Relaxed structures from a DFT study of these cases:
- I in place of one Si atom in the top plane of the Si/Ti-terminated TiSi(210) surface; axes b < c < a
- I in place of one Si atom 0.7 Å below the Si/Ti-terminated TiSi(210) surface; axes b < c < a
- I in place of one Si atom 3.4 Å below the Si/Ti-terminated TiSi(210) surface; axes b < c < a
- I in place of one Si atom 5.0 Å below the Si/Ti-terminated TiSi(210) surface; axes b < c < a

They can include metastable forms, forms that only their symmetry keeps from distorting, and reference structures, such as a clean host or a free molecule. Many lattices were held, and may come from another functional. Learned potentials proposed many of the starting structures, and made any amorphous part.

A slab (1 I, 39 Si and 40 Ti atoms), relaxed in rev-vdW-DF2 with the first 24 atoms held:
80
Lattice="10.9641 0 0 -4.5495 8.8918 0 0 0 24" pbc="T T F"
Si 2.249 3.132 5.5
Si 7.063 4.437 5.5
Si -0.026 7.578 5.5
Si 4.788 8.883 5.5
Ti 0.701 1.08 5.642
Ti 4.493 4.382 5.642
Ti -1.574 5.526 5.642
Ti 2.218 8.828 5.642
Ti 3.853 1.25 6.136
Ti 8.75 2.393 6.136
Ti 1.578 5.696 6.136
Ti 6.475 6.839 6.136
Si 6.18 2.338 6.278
Si 0.03 3.644 6.278
Si 3.905 6.785 6.278
Si -2.245 8.089 6.278
Si -0.157 1.901 7.926
Si 4.657 3.206 7.926
Si -2.432 6.347 7.926
Si 2.382 7.652 7.926
Ti 2.087 3.151 8.068
Ti 6.984 4.295 8.068
Ti -0.188 7.597 8.068
Ti 4.709 8.741 8.068
Ti 1.445 0.031 8.579
Ti 6.351 1.151 8.576
Ti -0.833 4.476 8.578
Ti 4.076 5.599 8.566
Si 3.772 1.111 8.705
Si 8.591 2.407 8.701
Si 1.494 5.559 8.695
Si 6.317 6.855 8.696
Si 8.41 0.676 10.37
Si 2.264 1.98 10.374
Si 6.136 5.123 10.355
Si -0.013 6.426 10.367
Ti -0.312 1.92 10.497
Ti 4.593 3.066 10.493
Ti -2.587 6.368 10.494
Ti 2.307 7.513 10.489
Ti 7.747 3.24 10.981
Ti 1.68 4.391 10.969
Ti 5.479 7.69 10.974
Ti -0.595 8.834 10.994
Si 6.196 1.193 11.144
Si -0.886 4.325 11.142
Si 3.923 5.645 11.13
Si -3.158 8.773 11.15
Si 3.741 3.888 12.732
Si -0.137 0.774 12.766
Si -2.41 5.218 12.758
Si 1.479 8.323 12.758
Ti 5.973 5.175 12.937
Ti 8.236 0.716 12.967
Ti 2.208 1.813 12.979
Ti -0.078 6.267 12.955
Ti 5.346 2.027 13.41
Ti -0.744 3.151 13.442
Ti 3.07 6.438 13.433
Si 1.535 4.34 13.538
Ti -2.992 7.617 13.453
Si 5.366 7.602 13.542
Si 7.635 3.153 13.552
Si -0.698 8.816 13.592
Ti 3.579 3.972 15.213
Ti -0.195 0.632 15.276
Si 6.135 3.889 15.327
Ti -2.501 5.071 15.263
Ti 1.339 8.28 15.272
Si -0.975 7.134 15.394
Si 3.921 8.362 15.42
Si 1.337 2.7 15.462
Ti 7.785 1.9 15.722
Ti 0.68 5.257 15.693
Ti 5.622 6.342 15.682
Ti 3.008 0.794 15.77
Si -0.955 3.151 16.095
Si 2.978 6.277 16.103
Si -3.189 7.644 16.123
I 5.385 1.053 17.456

A slab (1 I, 39 Si and 40 Ti atoms), relaxed in rev-vdW-DF2 with the first 24 atoms held:
80
Lattice="10.9641 0 0 -4.5495 8.8918 0 0 0 24" pbc="T T F"
Si 2.249 3.132 5.5
Si 7.063 4.437 5.5
Si -0.026 7.578 5.5
Si 4.788 8.883 5.5
Ti 0.701 1.08 5.642
Ti 4.493 4.382 5.642
Ti -1.574 5.526 5.642
Ti 2.218 8.828 5.642
Ti 3.853 1.25 6.136
Ti 8.75 2.393 6.136
Ti 1.578 5.696 6.136
Ti 6.475 6.839 6.136
Si 6.18 2.338 6.278
Si 0.03 3.644 6.278
Si 3.905 6.785 6.278
Si -2.245 8.089 6.278
Si -0.157 1.901 7.926
Si 4.657 3.206 7.926
Si -2.432 6.347 7.926
Si 2.382 7.652 7.926
Ti 2.087 3.151 8.068
Ti 6.984 4.295 8.068
Ti -0.188 7.597 8.068
Ti 4.709 8.741 8.068
Ti 1.444 0.03 8.572
Ti 6.352 1.151 8.574
Ti -0.833 4.476 8.578
Ti 4.076 5.597 8.571
Si 3.772 1.111 8.699
Si 8.591 2.409 8.7
Si 1.495 5.559 8.697
Si 6.317 6.854 8.697
Si 8.412 0.682 10.369
Si 2.266 1.979 10.367
Si 6.137 5.124 10.364
Si -0.01 6.428 10.368
Ti -0.312 1.932 10.491
Ti 4.591 3.065 10.49
Ti -2.591 6.363 10.5
Ti 2.313 7.515 10.497
Ti 7.749 3.247 10.98
Ti 1.681 4.385 10.97
Ti 5.473 7.686 10.969
Ti -0.589 8.837 10.985
Si 6.201 1.196 11.143
Si -0.89 4.335 11.149
Si 3.925 5.638 11.137
Si -3.159 8.773 11.133
Si -0.14 0.774 12.746
Si 3.758 3.876 12.747
Si -2.383 5.251 12.806
Si 1.474 8.334 12.774
Ti -0.038 6.254 12.929
Ti 8.238 0.73 12.964
Ti 2.213 1.801 12.961
Ti 5.973 5.162 12.952
Ti 5.345 1.998 13.431
Ti -0.726 3.16 13.436
Ti 3.056 6.436 13.429
Ti -3.032 7.622 13.418
Si 1.56 4.321 13.542
Si 5.345 7.607 13.531
Si 7.652 3.178 13.551
Si -0.726 8.719 13.575
Ti -0.248 0.677 15.251
Ti 3.634 3.889 15.257
Ti -2.43 5.177 15.328
Ti 1.301 8.326 15.298
Si 6.237 3.927 15.443
Si 3.883 8.358 15.42
Si 1.35 2.709 15.456
Ti 2.958 0.73 15.682
Ti 7.896 1.909 15.689
Ti 0.704 5.278 15.667
Ti 5.559 6.343 15.667
Si -3.332 7.661 15.996
Si 5.259 1.843 16.083
Si -0.899 3.203 16.108
Si 3.01 6.242 16.079
I -0.54 7.229 17.205

A slab (1 I, 39 Si and 40 Ti atoms), relaxed in rev-vdW-DF2 with the first 24 atoms held:
80
Lattice="10.9641 0 0 -4.5495 8.8918 0 0 0 24" pbc="T T F"
Si 2.249 3.132 5.5
Si 7.063 4.437 5.5
Si -0.026 7.578 5.5
Si 4.788 8.883 5.5
Ti 0.701 1.08 5.642
Ti 4.493 4.382 5.642
Ti -1.574 5.526 5.642
Ti 2.218 8.828 5.642
Ti 3.853 1.25 6.136
Ti 8.75 2.393 6.136
Ti 1.578 5.696 6.136
Ti 6.475 6.839 6.136
Si 6.18 2.338 6.278
Si 0.03 3.644 6.278
Si 3.905 6.785 6.278
Si -2.245 8.089 6.278
Si -0.157 1.901 7.926
Si 4.657 3.206 7.926
Si -2.432 6.347 7.926
Si 2.382 7.652 7.926
Ti 2.087 3.151 8.068
Ti 6.984 4.295 8.068
Ti -0.188 7.597 8.068
Ti 4.709 8.741 8.068
Ti -0.826 4.482 8.543
Ti 1.442 0.023 8.591
Ti 6.349 1.154 8.586
Ti 4.079 5.596 8.585
Si 3.769 1.112 8.704
Si 8.591 2.409 8.711
Si 1.501 5.561 8.694
Si 6.311 6.851 8.703
Si 8.397 0.674 10.377
Si 2.259 1.971 10.378
Si 6.126 5.121 10.386
Ti -2.576 6.394 10.42
Si -0.009 6.417 10.38
Ti -0.305 1.861 10.475
Ti 4.574 3.066 10.504
Ti 2.301 7.517 10.511
Ti 7.762 3.25 11.024
Si -0.798 4.227 11.031
Ti 1.702 4.389 10.967
Ti 5.47 7.687 10.993
Ti -0.59 8.84 10.989
Si 6.191 1.208 11.167
Si 3.916 5.643 11.165
Si -3.168 8.765 11.17
Si -0.199 0.798 12.775
Si 3.69 3.853 12.764
Si 1.46 8.348 12.782
I -2.459 5.399 12.887
Ti 8.215 0.662 12.986
Ti 2.152 1.806 12.979
Ti 5.848 5.11 13.048
Ti 0.013 6.299 12.981
Ti -0.797 3.173 13.447
Ti 5.253 1.976 13.476
Ti 3.022 6.427 13.46
Si 7.525 2.982 13.636
Si 1.51 4.316 13.561
Si 5.323 7.585 13.573
Ti -3.088 7.812 13.568
Si -0.748 8.771 13.586
Ti -0.242 0.623 15.296
Ti 3.565 3.887 15.284
Ti 1.289 8.329 15.305
Si 1.277 2.719 15.474
Si 6.142 3.883 15.54
Ti -2.543 5.046 15.472
Si 3.876 8.341 15.467
Si -0.987 7.177 15.573
Ti 2.895 0.81 15.726
Ti 0.64 5.258 15.7
Ti 5.552 6.333 15.727
Ti 7.823 1.871 15.794
Si -0.957 3.158 16.144
Si 2.939 6.251 16.133
Si 5.191 1.796 16.159
Si -3.253 7.631 16.21

A slab (1 I, 39 Si and 40 Ti atoms), relaxed in rev-vdW-DF2 with the first 24 atoms held:
80
Lattice="10.9641 0 0 -4.5495 8.8918 0 0 0 24" pbc="T T F"
Si 2.249 3.132 5.5
Si 7.063 4.437 5.5
Si -0.026 7.578 5.5
Si 4.788 8.883 5.5
Ti 0.701 1.08 5.642
Ti 4.493 4.382 5.642
Ti -1.574 5.526 5.642
Ti 2.218 8.828 5.642
Ti 3.853 1.25 6.136
Ti 8.75 2.393 6.136
Ti 1.578 5.696 6.136
Ti 6.475 6.839 6.136
Si 6.18 2.338 6.278
Si 0.03 3.644 6.278
Si 3.905 6.785 6.278
Si -2.245 8.089 6.278
Si -0.157 1.901 7.926
Si 4.657 3.206 7.926
Si -2.432 6.347 7.926
Si 2.382 7.652 7.926
Ti 2.087 3.151 8.068
Ti 6.984 4.295 8.068
Ti -0.188 7.597 8.068
Ti 4.709 8.741 8.068
Ti 4.086 5.593 8.497
Ti 1.444 0.023 8.594
Ti 6.344 1.158 8.594
Ti -0.842 4.469 8.584
Si 3.765 1.119 8.709
Si 8.586 2.4 8.706
Si 1.465 5.555 8.689
Si 6.317 6.843 8.702
Si 8.394 0.666 10.384
Si 2.257 1.975 10.385
Si 6.298 5.067 10.358
Si -0.045 6.404 10.379
Ti 2.151 7.636 10.441
Ti -0.323 1.91 10.513
Ti 4.563 3.1 10.533
Ti -2.572 6.39 10.507
Ti 7.771 3.188 11.008
Ti 1.556 4.322 11
Ti 5.549 7.745 10.963
Ti -0.6 8.832 10.997
Si 6.165 1.222 11.183
Si -0.94 4.313 11.163
I 3.78 5.757 11.161
Si -3.146 8.782 11.174
Si -0.176 0.752 12.782
Si -2.461 5.198 12.781
Si 1.439 8.294 12.792
Ti 8.206 0.687 12.995
Ti 2.142 1.769 13.01
Si 3.746 3.689 12.954
Ti 5.912 5.128 12.979
Ti -0.122 6.228 12.993
Ti 5.351 1.909 13.53
Ti -0.778 3.136 13.465
Ti -3.053 7.582 13.459
Si 7.599 3.136 13.58
Si 1.513 4.298 13.593
Ti 2.965 6.428 13.639
Si 5.317 7.588 13.581
Si -0.769 8.753 13.58
Ti -0.245 0.608 15.296
Ti -2.519 5.054 15.292
Ti 1.295 8.327 15.312
Ti 3.555 3.891 15.397
Si 1.274 2.691 15.513
Si 6.152 3.886 15.5
Si -0.996 7.139 15.476
Si 3.877 8.343 15.513
Ti 2.911 0.784 15.734
Ti 7.837 1.885 15.721
Ti 0.645 5.239 15.741
Ti 5.554 6.322 15.715
Si -0.967 3.165 16.14
Si -3.242 7.601 16.13
Si 5.217 1.794 16.186
Si 2.937 6.26 16.248
